Task: estimate the r2SCAN result for Ti2SiO6 (C2) (uniaxial strain ∥ [001]: -1%).
Answer: calculated minimum vertical band gap 4.217 eV

Task: estimate the PET-OMat-S (machine-learned potential) result for TiAgAl2 (R3m).
Answer: lowest ω_opt(Γ) (< 0 if imaginary) 70.32 cm⁻¹